Calculated properties

Compound, Space group, Case, Method, Mean electron mass [m_e]
SnSiO4, I41md, -, r2SCAN, 0.30
ordered Y3Sc0.5Ga0.5N4, C2/m, -, PBE, 0.22
Al3PAs2, P3m1, -, r2SCAN, 0.32
Mg4S3Te, Pm, +1.5% uniaxial strain along [010], SCAN, 0.26